First-principles data

Cs2NiSe4Ta in C2/c, monoclinic / r2SCAN+rVV10 shifted to the HSE06 gap / n (E ∥ c, λ = 589 nm) 2.10 / RI (589 nm, ⊥ bc plane) 2.21 / index of refraction along b at a wavelength of 589 nm 2.40
C22H24O16Pr2 in P-1, triclinic / r2SCAN+rVV10 shifted to the HSE06 gap / index of refraction at 14° to the a-axis for a wavelength of 589 nm 1.57 / refractive index at 589 nm for light polarized at 29° to b 1.79 / refractive index (589 nm, 27° from c) 1.81
BiSe2 in C2/m, monoclinic / r2SCAN+rVV10 shifted to the HSE06 gap / refractive index (589 nm, 33° from c) 4.12 / index of refraction at 50° to the a-axis for a wavelength of 589 nm 4.38 / index of refraction along b at a wavelength of 589 nm 4.59
Li4MnO4 in P-1, triclinic / r2SCAN+U shifted to the HSE06 gap / index of refraction at 26° to the a-axis for a wavelength of 589 nm 1.99 / refractive index at 589 nm for light polarized at 50° to b 2.05 / refractive index (589 nm, 8° from c) 2.12